According to DFT-r2SCAN, Al10Ag2Sr (Fmmm) has an optical absorption per unit volume of a small spherical particle in water between 400 and 700 nm of 7.0 μm²/μm³ and an optical absorption per unit volume of a small spherical particle in water between 700 and 1350 nm of 2.0 μm²/μm³.

At the DFT-r2SCAN level, CaMg3Pd (Pnma) shows an optical absorption per unit volume of a small spherical particle in water between 400 and 700 nm of 34 μm²/μm³ and an optical absorption per unit volume of a small spherical particle in water between 700 and 1350 nm of 2.1 μm²/μm³.

According to DFT-r2SCAN, IrSn2 (Cmce) has an optical absorption per unit volume of a small spherical particle in water between 400 and 700 nm of 12 μm²/μm³ and an optical absorption per unit volume of a small spherical particle in water between 700 and 1350 nm of 7.0 μm²/μm³.

According to DFT-r2SCAN, Al3ZnNb12 (Pmmm) has an optical absorption per unit volume of a small spherical particle in water between 400 and 700 nm of 12 μm²/μm³ and an optical absorption per unit volume of a small spherical particle in water between 700 and 1350 nm of 4.4 μm²/μm³.

At the DFT-r2SCAN level, InTa4S8 (P63/mmc) shows an optical absorption per unit volume of a small spherical particle in water between 400 and 700 nm of 4.4 μm²/μm³ and an optical absorption per unit volume of a small spherical particle in water between 700 and 1350 nm of 9.3 μm²/μm³.

At the DFT-r2SCAN level, Pt6Pd5Hf (P2/m) shows an optical absorption per unit volume of a small spherical particle in water between 400 and 700 nm of 15 μm²/μm³ and an optical absorption per unit volume of a small spherical particle in water between 700 and 1350 nm of 3.1 μm²/μm³.

At the DFT-r2SCAN level, WTiN2 (P4/mmm) shows an optical absorption per unit volume of a small spherical particle in water between 400 and 700 nm of 22 μm²/μm³ and an optical absorption per unit volume of a small spherical particle in water between 700 and 1350 nm of 1.0 μm²/μm³.

At the DFT-r2SCAN level, Ni4Ca2SbAs3 (P-4m2) shows an optical absorption per unit volume of a small spherical particle in water between 400 and 700 nm of 24 μm²/μm³ and an optical absorption per unit volume of a small spherical particle in water between 700 and 1350 nm of 7.5 μm²/μm³.

At the DFT-r2SCAN level, Ga3Pt2Sr3 (Cmcm) shows an optical absorption per unit volume of a small spherical particle in water between 400 and 700 nm of 26 μm²/μm³ and an optical absorption per unit volume of a small spherical particle in water between 700 and 1350 nm of 7.1 μm²/μm³.

According to DFT-r2SCAN, Ga4Sc2La (Immm) has an optical absorption per unit volume of a small spherical particle in water between 400 and 700 nm of 16 μm²/μm³ and an optical absorption per unit volume of a small spherical particle in water between 700 and 1350 nm of 5.6 μm²/μm³.

According to DFT-r2SCAN, Zr2Sc2SbAs (I4mm) has an optical absorption per unit volume of a small spherical particle in water between 400 and 700 nm of 18 μm²/μm³ and an optical absorption per unit volume of a small spherical particle in water between 700 and 1350 nm of 6.4 μm²/μm³.

At the DFT-r2SCAN level, Pd6Mg2H (Fm-3m) shows an optical absorption per unit volume of a small spherical particle in water between 400 and 700 nm of 17 μm²/μm³ and an optical absorption per unit volume of a small spherical particle in water between 700 and 1350 nm of 6.7 μm²/μm³.

At the r2SCAN+rVV10 level, CaBaAs (I4/mmm) shows an optical absorption per unit volume of a small spherical particle in water between 400 and 700 nm of 8.0 μm²/μm³ and an optical absorption per unit volume of a small spherical particle in water between 700 and 1350 nm of 3.8 μm²/μm³.

According to DFT-r2SCAN, Hf3Nb2B6 (Cmmm) has an optical absorption per unit volume of a small spherical particle in water between 400 and 700 nm of 12 μm²/μm³ and an optical absorption per unit volume of a small spherical particle in water between 700 and 1350 nm of 6.6 μm²/μm³.

At the DFT-r2SCAN level, Cu3Te2 (P4mm) shows an optical absorption per unit volume of a small spherical particle in water between 400 and 700 nm of 9.4 μm²/μm³ and an optical absorption per unit volume of a small spherical particle in water between 700 and 1350 nm of 15 μm²/μm³.

At the DFT-r2SCAN level, SnPt7P2 (I4/mmm) shows an optical absorption per unit volume of a small spherical particle in water between 400 and 700 nm of 14 μm²/μm³ and an optical absorption per unit volume of a small spherical particle in water between 700 and 1350 nm of 3.5 μm²/μm³.